First-principles data

[r2SCAN meta-GGA] Ba2RuHgO6 [Fm-3m]: density of states within about 0.2 eV of the Fermi level = 0.563 states/eV per atom, spin polarisation near the Fermi level = 99.32 %, largest spin moment on one atom = 1.212 μB
[PBEsol+U] Bi2MnO6 [P-31m, #162]: density of states within about 0.2 eV of the Fermi level = 0.363 states/eV per atom, spin polarisation near the Fermi level = -9.76 %, largest spin moment on one atom = 3.387 μB
[WC] Ta2TiGe2 [P4/mbm, #127], +2.25% shear, axes [001] and [100]: density of states within about 0.2 eV of the Fermi level = 0.344 states/eV per atom
[r2SCAN meta-GGA] Ti2Zr2C3N [R-3m, #166]: density of states within about 0.2 eV of the Fermi level = 0.224 states/eV per atom
[HSE03] Al3CuPt4 [P2/m, #10]: density of states within about 0.2 eV of the Fermi level = 0.232 states/eV per atom
[HSE06 hybrid DFT] PdCoY2C [P4/mmm, #123], biaxial ε∥ = +1%, (001) plane: density of states within about 0.2 eV of the Fermi level = 0.332 states/eV per atom
[HSE12s] Pd6FeHf [P4/mmm, #123], biaxial ε∥ = -2.4%, (001) plane: density of states within about 0.2 eV of the Fermi level = 0.189 states/eV per atom, spin polarisation near the Fermi level = -3.52 %, largest spin moment on one atom = 4.074 μB
[DFT (PBEsol)] ordered In0.5Ga0.5Sb [P-4m2, #115]: density of states within about 0.2 eV of the Fermi level = 0.394 states/eV per atom, mean Fermi velocity = 10.05 10⁵ m/s, elastic constant C11 = 47.08 GPa, elastic constant C12 = 55.89 GPa, elastic constant C13 = 51.77 GPa, elastic constant C33 = 85.86 GPa
[DFT (PBEsol)] TaW [Cmm2, #35]: density of states within about 0.2 eV of the Fermi level = 0.704 states/eV per atom
[DFT-LDA] FeCo [C2/m, #12]: density of states within about 0.2 eV of the Fermi level = 1.860 states/eV per atom, mean Fermi velocity = 2.205 10⁵ m/s, largest spin moment on one atom = 0.001 μB; vs lab value: FeCo (Pm-3m): ordered moment = 2.9 μB (for Fe)
[rVV10] ZrHfSe2Te2 [C2/m, #12]: density of states within about 0.2 eV of the Fermi level = 0.167 states/eV per atom
[HSE12s] Pd6BBi2 [Fm-3m]: density of states within about 0.2 eV of the Fermi level = 0.332 states/eV per atom
[DFT (PBEsol)] NiAuAgSb [P3m1, #156]: density of states within about 0.2 eV of the Fermi level = 0.412 states/eV per atom, mean Fermi velocity = 6.534 10⁵ m/s
[DFT (PBEsol)] Hg2MgTe3 [P-3m1, #164], same cell size and shape as CdHg2Te3: density of states within about 0.2 eV of the Fermi level = 0.521 states/eV per atom
[DFT-LDA] Sn2CoLa6 [P-62m, #189]: density of states within about 0.2 eV of the Fermi level = 1.343 states/eV per atom
[DFT (PBEsol)] CoPt3 [I4/mmm]: density of states within about 0.2 eV of the Fermi level = 1.282 states/eV per atom, mean Fermi velocity = 3.201 10⁵ m/s, spin polarisation near the Fermi level = -19.81 %, shear modulus (Hill average) = 103.3 GPa, Young's modulus (Hill average) = 274.4 GPa, elastic constant C11 = 361.1 GPa